crystal; space group; method; average DOS within approximately ±0.2 eV of the Fermi level [states/eV per atom]
hexagonal Zr4AuAlN2; P-6m2, No. 187; r2SCAN meta-GGA; 0.419